Simulation summary

formula, space group, expt., theory, remark, net magnetic moment [μB/atom]
RbBe4As3, P4/mmm, -, r2SCAN, -, 0.00
hexagonal NbRuSi, P-62m, -, r2SCAN, -, 0.00
monoclinic Cu2PtCl4F2, C2/m, -, r²SCAN+rVV10, -, 0.00
Heusler Pd2MnSn, -, saturation moment per atom = 1.05 μB (ground state), r2SCAN, -, 1.10
Ra2AcSbO6, Fm-3m, -, r2SCAN, -, 0.00
TiVMn3, P4/nmm, -, r2SCAN, -, 0.00
rhombohedral AgMnF3, R3, -, r2SCAN, the magnetic order is undecided, 0.50
InOCl, R-3m, -, HSEsol, -, 0.00
tetragonal LaMnO4, I4_1/amd, -, r²SCAN+U, -, 0.00
orthorhombic K2SnS3, Cmc2_1, -, r2SCAN, -, 0.00
tetragonal Cs2AgF6, I4/mmm, -, r²SCANh, -, 0.00
cubic Co4InO8, F-43m, -, r²SCAN+U, the magnetic order is undecided, 0.08
tetragonal LiOH, P4/nmm, -, HSE06, -, 0.00
hexagonal TaReSi, P-62m, -, r2SCAN, -, 0.00
NaLiSnSe2, Pmn21, -, HSEsol, -, 0.00
K2HgSnSe4, I-42m, -, HSE06, -, 0.00
tetragonal ZrSnTe, P4/nmm, -, HSEsol, -, 0.00
hexagonal TiNiGa, P-62m, -, r2SCAN, -, 0.10
RbTlPb2F6, Pmc21, -, r²SCAN+rVV10, -, 0.00
orthorhombic TiOF, Cmmm, -, r²SCAN+rVV10, -, 0.00
tetragonal La3WN5, I4/mcm, -, r2SCAN, -, 0.00
monoclinic ordered USe0.75S1.25, Pm, -, r2SCAN, -, 0.33
monoclinic Ti(TeO3)2, P2_1, -, r2SCAN, -, 0.00
tetragonal RbAg3O2, I-4m2, -, r2SCAN, -, 0.00
monoclinic Na2WTcO6, P2/c, -, r²SCAN+U, -, 0.00
ScPtSn, P-62c, -, r2SCAN, -, 0.00
tetragonal MnPdCuGe, I-4m2, -, r2SCAN, -, 1.04
CsMgCo2O6, P-1, -, r2SCAN, the magnetic order is undecided, 0.30
triclinic As5N2S8Br5, P1, -, r²SCAN+rVV10, -, 0.00
tetragonal BaVHO2, P4/mmm, -, r2SCAN, -, 0.00
rhombohedral Tl2Pb(SeO4)2, R-3m, -, r2SCAN, -, 0.00
orthorhombic HgIBr, Pnma, -, rev-vdW-DF2, -, 0.00